When Cmcm HfSi2(010) on Fm-3m Ag(100), fit 3 is calculated with r2SCAN+rVV10, the shortest distance across is 2.49 Å.